compound; space group; theory; magnetic moment [μB/atom]
trigonal Mg3As2; -; r2SCANh; 0.00
RbInBr4; No. 52; HSE; 0.00